Calculated properties

At the HISS level, a nanosheet of MoTe2 (P6_3mc) (1 layer thick) shows a theoretical VBM–CBM gap of 1.55 eV. In the lab, MoTe2 (phase not stated) shows an optical gap of 1.1 eV (monolayer, A-exciton energy).
At the WC level, a (0001) surface slab of TiCo3 (~8 Å thick) shows a density of states N(E) averaged over approximately E_F ± 0.2 eV of 1.140 states/eV per atom, a spin polarization near the Fermi level of -44.80 % and a highest spin moment of any atom of 1.323 Bohr magnetons.
According to SevenNet-l3i5 (machine-learned potential), MgLa2Al (Fm-3m) has a formation enthalpy of -0.26 eV atom⁻¹.
According to PBEsol, a (0 1 0)-oriented surface of BaAg2HfSe4 (I222) (slab thickness = 11.4 Å) has a VBM depth below vacuum of 5.54 eV.
At the r²SCAN+D3(BJ) level, Ca3N2 (P-3m1) shows a theoretical E_g (direct) of 2.486 eV. Experimentally, Ca3N2 (α, anti-bixbyite, Ia-3) has a band gap of 1.55 eV.
According to BLYP, Ni4AuAl3 (P4/mmm) has a density of states N(E) averaged over approximately E_F ± 0.4 eV of 0.468 states/eV per atom.
At the r2SCAN level, neutral antisite Si on the Mg sublattice (site 2 of 2) in Mg2YSi2 (P4/mmm) (supercell size: 30 atoms, reference: pure elements) shows a formation energy E_f of 1.31 eV.
At the PBEsol level, the neutral Al vacancy (14-fold site) in Fe2PtAl3 (P4/mmm) (periodic cell with 24 atoms) shows an average outward movement of the atoms coordinating the defect site of -0.050 angstrom and a maximum atomic displacement in the host lattice of 0.232 angstrom.
At the r²SCAN+D3(BJ)-ATM level, Ir substituting for Ti in corundum-type Ti2O3 (R-3c) (1 in 16) shows a ΔE_sub of 7.18 eV.
According to PBEsol+DMFT, Ca2RhZn3 (R-3m) has a largest local d moment surviving at long times in the paramagnet of 0.053 Bohr magnetons and a maximum instantaneous local moment of a d shell of 0.987 Bohr magnetons.
At the HSE06 level, the neutral Si vacancy (site 6 of 7) in SnSi7 (P2_1/m) (32-site supercell, μ_Si at the Si-rich limit) (remark: doubtful: it includes the strain energy of another functional's geometry) shows a formation energy E_f of 3.07 eV.
According to LDA, a substitutional Zn impurity at the Fe site in Heusler FeCo2Ge (site fraction 1/8) (remark: doubtful: it includes the strain energy of another functional's geometry) has a ΔE_sub of -0.60 eV.
At the BEEF-vdW level, Ba3Ag2Zn4 (C2/m) (remark: doubtful: it includes the strain energy of another functional's geometry) shows a formation enthalpy of -0.29 eV atom⁻¹.
At the PBEsol level, a (1 0 0)-oriented surface of BaRu2Ge2 (Fddd) (slab thickness = 11.0 Å) shows a density of states N(E) averaged over approximately E_F ± 0.2 eV of 0.685 states/eV per atom.
At the r2SCAN level, a (0 1 0)-oriented surface of Ca3Al2Ge4 (C2/m) (slab thickness = 8.2 Å) (remark: doubtful) shows a work function of 3.52 eV.
According to PET-MAD-S 1.6 (machine-learned potential), Y12SiGeTe6Se4 (C2/m) has a volume per atom of 26.9 Å^3/atom.
According to r²SCAN+SOC, the neutral Pt vacancy (site 1 of 2) in TaPt (Pmma) (periodic cell with 24 atoms) has a density of states N(E) averaged over approximately E_F ± 0.4 eV of 0.550 states/eV per atom.
At the TM level, Ta substituting for La in rhombohedral LaAlO3 (R-3c) (1 in 8) (remark: doubtful: it includes the strain energy of another functional's geometry) shows a ΔE_sub of 7.79 eV.
At the PBEsol level, a (11-20)-oriented surface of CsHgInCl6 (P312) (slab thickness = 10.1 Å) shows a surface energy σ of 0.12 J/m^2.
According to PBEsol, a (10-10)-oriented surface of CoCuSn6 (R-3) (slab thickness = 5.3 Å) has a mean nearest-neighbour distance of 2.603 angstrom, a slab thickness d between the centres of the outermost atoms of 4.432 angstrom and a minimum distance between any two atoms of 2.475 angstrom.
At the HSE06 level, a (0 1 0)-oriented surface of Pb5SSe3Te (Cm) (slab thickness = 4.3 Å) shows a theoretical E_g (direct) of 2.055 eV.
According to PET-MAD-S 1.6 (machine-learned potential), LaYBiTe (R3m) has a softest optical mode frequency at q = 0 (negative if unstable) of 89.14 1/cm.
According to LDA, the neutral Te vacancy (site 2 of 4) in TaV3Te8 (P-6m2) (periodic cell with 36 atoms) has a density of states N(E) averaged over approximately E_F ± 0.4 eV of 0.619 states/eV per atom, a spin polarization near the Fermi level of -14.66 %, a net spin magnetization integrated over the cell of 7.601 Bohr magnetons and a highest spin moment of any atom of 1.067 Bohr magnetons.
At the PBEsol level, CaIrCoSi2 (I-4m2) shows a volume per atom of 15.6 Å^3/atom.
At the r²SCAN+D4 level, the (110) surface of Mg2SeTe (I-42d) (17.5 Å film) shows a surface energy σ of 0.52 J/m^2.
At the rev-vdW-DF2 level, the neutral Kr interstitial in ZnMoO4 (C2/m) (supercell size: 24 atoms, reference: pure elements) (remark: doubtful: it includes the strain energy of another functional's geometry) shows a formation energy E_f of 2.36 eV.
According to PBEsol, a (0 1 0)-oriented surface of Pb4SnSe2Te3 (Cm) (slab thickness = 8.9 Å) has a surface energy σ of 0.33 J/m^2.
According to SevenNet-l3i5 (machine-learned potential), a (1 0 1)-oriented surface of HfO2 (P4_2/nmc) (slab thickness = 14.6 Å) has a surface energy σ of 1.08 J/m^2.
According to r²SCAN+rVV10, a substitutional Ga impurity at the Pt site in PtPdCuSn (I-4m2) (site fraction 1/8) (remark: doubtful: it includes the strain energy of another functional's geometry) has a ΔE_sub of 1.39 eV.
According to r2SCAN, a (11-20)-oriented surface of SrZn2F6 (P-31m) (slab thickness = 10.6 Å) has an electron affinity χ of 2.93 eV.
According to PBEsol, a substitutional Co impurity at the Pd site (site 1 of 5) in NbPd14Zn (P4/mmm) (site fraction 1/28) has a ΔE_sub of 0.42 eV.
At the OFR2 level, the neutral O interstitial in Mg6CrS8 (Fm-3m) (periodic cell with 30 atoms) shows a density of states N(E) averaged over approximately E_F ± 0.4 eV of 0.417 states/eV per atom, a spin polarization near the Fermi level of 48.71 %, a net spin magnetization integrated over the cell of 4.137 Bohr magnetons and a highest spin moment of any atom of 2.681 Bohr magnetons.